Calculated properties

| crystal | space group | case | theory | remark | mean electron effective mass [electron masses] |
|---|---|---|---|---|---|
| Ga4TeSeS2 | - | sheet, uniaxially strained by +1.5% along a shortest lattice vector, transverse dimensions unchanged | MS2 | - | 0.24 |
| ZrSiC2 | P3m1 | (0001) in-plane biaxial strain of -0.75% | revTPSS | doubtful: the gap is so narrow that the bands may be inverted | 0.30 |